Simulation summary

## scandium indium gallium nitride (Sc2In2GaN5) (R3m, No. 160), (0001)-plane biaxial strain: -0.75%
BLYP results
calculated minimum direct energy gap: 1.302 eV

## berthierite (FeSb2S4) (Pnma)
PBEsol results
remark: doubtful: the gap is so narrow that the bands may be crossed or inverted
calculated minimum direct energy gap: 0.449 eV